- HfSnPtSe6 (P3m1, no. 156), titanium at the tin position (Ti_Sn), 1/4 substitution: MACE-MPA-0+D3(BJ) (machine-learned potential) substitutional energy -2.10 eV
- AgAl (R-3m, no. 166), copper at the silver position (Cu_Ag), 1/16 substitution: PBEsol substitutional energy 0.05 eV
- TaTi3Si4 (Pmmm, no. 47), tungsten at the tantalum position (W_Ta), 1/4 substitution: LDA (remark: doubtful: it includes the strain energy of another functional's geometry) substitutional energy 0.63 eV
- Ga3AlO6 (Cm, no. 8), silicon at the gallium position (Si_Ga) (site 3 of 3), 1/9 substitution: PET-OMat-S (machine-learned potential) substitutional energy -1.34 eV
- BaSr (Pm-3m, no. 221), europium at the barium position (Eu_Ba), 1/16 substitution: PBE substitutional energy 0.12 eV
- YAlO3 (Imma), Cd substituting for Y, 1 in 8: r2SCAN substitutional energy 8.54 eV
- ZnSiN2 (R3m, no. 160), copper at the zinc position (Cu_Zn), 1/7 substitution: MACE-MPA-0+D3(BJ) (machine-learned potential) substitutional energy 1.27 eV
- La3YAs4 (I4/mmm, no. 139), hafnium at the yttrium position (Hf_Y), 1/4 substitution: PBE substitutional energy 1.41 eV
- diamond (C), silicon at a substitutional site (Si_C), 1/54 substitution: PBEsol substitutional energy 4.42 eV
- coesite (SiO2), boron at the silicon position (B_Si) (site 2 of 2), 1/8 substitution: PBEsol+D3(BJ) (remark: doubtful: it includes the strain energy of another functional's geometry) substitutional energy 3.56 eV
- BN (Fmm2, no. 42), oxygen at the nitrogen position (O_N), +0.75% (010) epitaxial strain, dopant fraction 1/12: SevenNet-0 (machine-learned potential) (remark: doubtful: it includes the strain energy of another functional's geometry) substitutional energy -0.33 eV
- willemite-II Si3N4 (I-43d), Ge substituting for Si, 1 in 12: PBE substitutional energy 2.40 eV